crystal & symmetry & system & theory & mean atomic volume [Å3/atom] \\
\hline
Ga$_2$SiTe & I$\bar{4}$2d & -1% strain applied along the [001] axis & r²SCAN & 25.7 \\